Task: estimate the HISS result for a C dangling bond (backed by three Si, a C adatom over a second-layer C) with N in place of the C near the interface of SiO2 on the polar faces of 4H-SiC (0.4 Å into the amorphous SiO2 from interface 1, the Si face, (0001), of 4H-SiC against SiO2) (remark: one site in one model; a metastable level in HSE06; includes a wider rearrangement of the stack; the carrier is trapped on other atoms nearby; the same calculation in HSE06 missed its lab check).
Answer: Fermi level above the 4H-SiC VBM at which charge states 0 and -1 have equal formation energy 2.39 eV

Task: estimate the HISS result for a C_3≡N configuration, N substituting for the dangling-bond Si, near the Al2O3/4H-SiC(0001) interface (in the 4H-SiC, 0.9 Å away from interface 1 with Al2O3, Si face (0001)) (remark: one site in one model; one charge is only metastable; the same calculation in HSE06 missed its lab check).
Answer: Fermi level above the 4H-SiC VBM at which charge states +2 and +1 have equal formation energy -0.20 eV and Fermi level above the 4H-SiC VBM at which charge states -1 and -2 have equal formation energy 3.78 eV